First-principles data

At the r2SCAN+rVV10 level, a surface O atom (bonded to Si, and to Al of the adsorbate; 0.3 Å below the adsorbate-free surface's top heavy atom) beside the adsorbed product of the step O-AlEt2* + O3 → O-AlEt(CH2CH2-OOOH)* (earlier: AlEt3 monomer binds at O-H and loses Et as C2H6) on (101)-oriented α-cristobalite SiO2 with a single-silanol surface concentration of 4.9 × 10¹⁴ cm⁻² (surface coverage 0.61 nm⁻²) (remark: the product may have lower forms) shows a bond length O-Si of 1.59 Å and a bond length O-Al (to the adsorbate) of 1.75 Å.
At the r2SCAN on HSE06 geometries level, a pair made of a H interstitial and Zr substituting for Hf in monoclinic hafnium oxide [P21/c] (charge 0, spin 1/2, about C1 symmetry, nucleus: Hf with 7 O at 2.06 to 2.25 Å, 3.23 Å from the atom with the most spin) (remark: hardly checked against measurements for such a metal; this charge is never the stable one; the isotropic part lacks core polarization) shows an isotropic ¹⁷⁷Hf hyperfine coupling a of -18.0 MHz and an axial ¹⁷⁷Hf hyperfine coupling b (A∥ = a + 2b) of 3.06 MHz.